Simulation summary

native oxide of molybdenum, modeled as amorphous MoO3 with 4.1 OH per nm², HfCl4 adsorbed on a full inhibitor layer of (dimethylamino)trimethylsilane (bound by SiMe3(NMe2) + H* → SiC3H9* + C2H7N; 2.7 per nm²), less one molecule per cell,, 1.46 nm² cell, gas at 10 Pa | transition-state theory on HSE06-D3(BJ)//r2SCAN+rVV10 (remark: not checked against measurements; one patch of a glass that a learned potential made; with estimated vibrations) | log₁₀ of the equilibrium fractional surface coverage of the undissociated molecule at 250 °C, reactions excluded: -2.9
gaseous Pt(MeCp)Me⁺, doublet, cation of: methyl(methylcyclopentadienyl)platinum | ωB97X-D3(BJ) | Hirshfeld partial charge on platinum: 0.55 e | Hirshfeld charge on the MeCp ligand: 0.48 e | sum of Hirshfeld atomic charges over the CH3 ligand: -0.03 e | Hirshfeld spin on Pt: 0.49 | Hirshfeld spin population on the MeCp ligand: 0.46 | Hirshfeld spin population on CH₃: 0.05
beta-gallia (C2/m), P_O center, threefold (two tetrahedral Ga neighbors) O site, charge -1, P relaxed off the site, no free-carrier scattering, 1e20 defects/cm³, averaged over directions | PBEsol (partly with r2SCAN force constants) + T-matrix and Boltzmann transport (remark: the same calculation in r2SCAN missed its lab check on dopants that give free carriers; the defect's scattering is probably a little low) | lattice thermal conductivity κ_L at 300 K including only the force-constant perturbation of the defect: 13.3 W/(m·K)
the gas-phase dissociative electron attachment e⁻ + ZrCp(NH2) → ZrCp⁻ + NH2 | PBE0-D3(BJ)//ωB97X-D3(BJ) (remark: not checked against measurements) | thermochemical threshold E_th(0 K): 3.61 eV
Ru/o-Hf0.5Zr0.5O2/Ru stack in short circuit ((111)-oriented Pca2_1 film, (0001)-oriented metal), 6 cation planes thick, ordered alloy, hcp Ru strained to fit the film, abrupt single-domain model, polarization counted from cubic fluorite, polarized from bottom to top, with one O vacancy just above cation plane 5 from the bottom (by its place in the cubic fluorite), on a site that is fourfold in the bulk, one per 45 Å², neutral cell, planes counted from the interface that the polarization points away from | r2SCAN+rVV10 (remark: not checked against measurements) | mean QTAIM charge of the cations in cation plane 1: 2.56 e | mean QTAIM charge of the cations in cation plane 2: 2.67 e | mean QTAIM charge of the cations in cation plane 3: 2.67 e | mean QTAIM charge of the cations in cation plane 4: 2.67 e | mean QTAIM charge of the cations in cation plane 5: 2.64 e | mean QTAIM charge of the cations in cation plane 6: 2.39 e
amorphous multicomponent oxide with In, Ga and Zn cations in a mole ratio of 2:1:3, In atom (bonded to 6 O; 3.68 Å from the defect) at interstitial H (charge -1; as H on metal; nearest metals Zn at 1.6 Å, Zn at 1.7 Å, In at 2.9 Å, In at 3.1 Å and Zn at 3.3 Å) | DFT-r2SCAN (remark: such values missed their lab check, which had only other elements; a learned potential made the glass; usually not the lowest form at this charge; the sign means little, as η is near 1) | C_Q(¹¹⁵In): -162 MHz | asymmetry parameter of the nuclear quadrupole interaction: 0.94
Sb adsorbed on free-standing monolayer 1T-PtSe2 | r2SCAN+rVV10 (remark: such values missed their lab check) | (0/+1) CTL above the VBM: 0.26 eV | (0/+1) CTL below the CBM: 1.31 eV | CTL (+1/0) w.r.t. vacuum: -5.69 eV | (-1/0) CTL above the VBM: 0.82 eV | (-1/0) CTL below the CBM: 0.75 eV | CTL (0/-1) w.r.t. vacuum: -5.13 eV
monoclinic zirconium oxide, Mo_Zr center, net spin 0 μB at charge +2 and 1 μB at charge +1 | DD-r2SCAN (remark: the host also self-traps holes; such barriers missed their lab check, and real ones can be far lower) | height of the crossing point above the initial-state minimum in the configuration coordinate diagram, hole capture at q = +1: 0.68 eV | nonradiative hole capture barrier in the Marcus approximation, charge state +1 before capture: 0.50 eV
amorphous multicomponent oxide with In, Ga and Zn cations in a mole ratio of 2:1:1, O atom (bonded to 2 In and 1 Ga; to 2 In and 2 Ga without the defect; 3.82 Å from the defect) at an O vacancy (charge +2; the missing O was bonded to 1 In, 2 Ga and 1 Zn; nearest metals Ga at 2.1 Å, Ga at 2.2 Å, In at 2.7 Å, Ga at 3.0 Å and Zn at 3.1 Å) | LAK on r2SCAN geometries (remark: such values missed their lab check; a learned potential made the glass; includes a lasting rearrangement of the glass) | ¹⁷O QCC (C_Q): 3.50 MHz
indium(III) phosphide (F-43m), C substituting for P at the (111) coherent twin boundary, a rotation twin, charge -1 | HSE06 on r2SCAN geometries (VASP) (remark: not checked against measurements; uncertain by about 0.005 eV from the potential step across the fault) | dopant segregation energy at the site closest to the fault plane, taken from the side of the polar fault with the lower dopant energy, negative values meaning segregation is favored: 0.021 eV | dopant segregation energy at the most favorable site near the fault, taken from the side of the polar fault with the lower dopant energy, negative values meaning segregation is favored: 0.009 eV
polar orthorhombic (Pca21) Hf0.5Zr0.5O2 with Sn on 6.25% of the cation sites and uncompensated vacancies on 3.12% of the O sites, stress-free, one quasi-random Hf15Zr15Sn2O62 cell, uniform polarization reversal with the polar and spacer layers swapping roles | DFT-r2SCAN (remark: not checked against measurements) | energy barrier for polarization reversal: 63.6 meV per formula unit | ΔE between final and initial polarization states, E_final − E_initial, with dopants kept on their original sites: 40.6 meV per formula unit | spontaneous polarisation along c, taken as half the switched charge: 45.9 μC/cm2
supported Mo_4 cluster on bare θ-TaN(0001), Ta-terminated, lowest form found, unreacted with the surface | DFT-PBEsol (remark: the same calculation in r2SCAN+rVV10 missed its lab check) | average adatom–adatom binding energy per atom of the cluster, isolated-adatom reference (positive = attractive): 0.57 eV | E_detach (one atom to an isolated adatom): 0.97 eV | energy per atom above the bulk-metal reference: 0.66 eV | cluster binding energy per atom with respect to atoms in vacuum (> 0 if bound): 6.46 eV | binding energy relative to separate adsorbed clusters of 2 and 2 atoms (positive if bound): 0.49 eV
alpha-molybdenum disilicide, Co_Mo center | DFT-PBEsol (remark: not checked against measurements) | trace of the relaxation volume tensor: -3.8 Å³ | solute local moment: 0.5 Bohr magnetons | change in total magnetic moment due to the defect: 0.7 Bohr magnetons | slope of the defect formation energy versus biaxial strain in the (001) plane (tensile positive): 66 meV/% | strain derivative of the defect formation energy under uniaxial tension along [100]: 24 meV/%
a free-standing (111) film of 3 cation layers cut from polar orthorhombic (Pca21) Hf0.5Zr0.5O2, polar axis c, Hf and Zr in alternate planes, in-plane lattice relaxed, with areas as cut, bare | HSE06 on r2SCAN+rVV10 geometries (remark: not checked against measurements; includes the effect of the field from its faces' net charge) | surface excess energy per unit area relative to the parent crystal, averaged over both sides: 1.165 J m⁻² | energy above the bulk monoclinic (P21/c) polymorph: 616.4 meV per cation
trimethyl(pyrrolidino)silane adsorbed on bare W(110), coverage 0.88 per nm², intact | r2SCAN+rVV10 | shortest N(adsorbate)-W(surface) bond length: 2.48 Å | largest Δr(Si–N) upon adsorption: 0.098 Å | largest Δr(C–N) upon adsorption: 0.048 Å | largest Δr(C–C) upon adsorption: -0.014 Å
the gas-phase dissociation GeMe2(iPr) → GeMe2 + iPr | r2SCAN-D4//ωB97X-D3(BJ) (remark: not checked against measurements; a structure keeps a stray imaginary mode) | D_0: 1.72 eV
vacancy-compensated Mn-doped Hf0.5Zr0.5O2 in the antipolar Pbca structure, 6.25% Mn on cation sites, 3.12% V_O on O sites, stress-free, one quasi-random Hf15Zr15Mn2O62 cell | r2SCAN+rVV10 | effective coordination number of O: 3.4 | mean bond length around O: 2.134 Å
amorphous In-Ga-Zn oxide (In:Ga:Zn = 5:1:6), Zn atom (bonded to 4 O; 2.94 Å from the defect) at interstitial H (charge -1; as a hydroxyl; nearest metals Zn at 2.4 Å, Zn at 2.5 Å, In at 2.5 Å, Zn at 2.5 Å and In at 2.9 Å) | DFT-r2SCAN (remark: not checked against measurements; a learned potential made the glass; metals trap two of the electrons, and in HSE06 such forms are almost never as stable as charge +1; includes a lasting rearrangement of the glass; without the cell's charged background, about 0.2 eV higher per unit of positive charge; with the core hole its sign may differ) | Zn 1s binding energy shift in the initial-state approximation, relative to the Zn mean in the pristine film: 0.01 eV | initial-state Zn 1s core-level binding energy shift relative to the same atom in the defect-free structure: 0.03 eV
scission of SiCl2CH3* into SiClCH3* and Cl* on the (011) face of PtSi terminated by Si (axes b < a < c) | harmonic transition-state theory on rev-vdW-DF2 (remark: this method missed its lab check on barriers) | log10 of the forward rate coefficient in s⁻¹ at 200 °C: 8.5 | log10 of the forward rate coefficient in s⁻¹ at 300 °C: 9.2 | log10 of the forward rate coefficient in s⁻¹ at 400 °C: 9.7 | 300 °C reverse rate constant per site at unit coverages, log10(k/s⁻¹): 7.1
exchange reaction GeH4(g) + AlCl3(g) → GeH3Cl(g) + AlHCl2(g) | PBE0-D3(BJ)//ωB97X-D3(BJ) (remark: not checked against measurements) | ΔH of reaction at 298 K: 78.4 kJ/mol
amorphous InGaZnO4 generated with a cooling rate of 270 K/ps, Zn atom (bonded to 4 O at 1.91 to 2.05 Å), defect-free, quenched sample 4 | HSE06 on r2SCAN geometries (remark: such values missed their lab check; a learned potential made the glass) | C_Q (e²qQ/h) of ⁶⁷Zn: 21.8 MHz
gas-phase reaction TiCp(NMe2)3 + H2O → Ti(NMe2)3(OH) + CpH | transition-state theory on PBE0-D3(BJ) (remark: not checked against measurements; the barrier from the reactants' complex may be much higher) | log10 k_eff (s⁻¹) per molecule at 100 Pa co-reactant pressure and 200 °C: -6.7 | log10 k_eff (s⁻¹) per molecule at 100 Pa co-reactant pressure and 300 °C: -5.1 | log10 k_eff (s⁻¹) per molecule at 100 Pa co-reactant pressure and 400 °C: -4.0
elementary step CH3C(CH2)CH2* → TMM* + H* on Cu(111) (TMM = trimethylenemethane), tmm: trimethylenemethane | rev-vdW-DF2 (remark: this method missed its lab check) | barrier height from the adsorbed reactant to the transition state: 1.05 eV
gas-phase reaction Al(NMe2)2 → Al(NMe2) + NMe2 | PBE0-D3(BJ) | reactant Al-N distance to the leaving group: 1.789 Å | total bond order to the leaving ligand (Wiberg-Mayer analysis): 0.92 | relaxed force constant of the bond that breaks: 346 N/m | sum of Bader atomic charges over the leaving ligand in the reactant: -0.81 e | D_e (frozen fragment geometries): 208 kJ/mol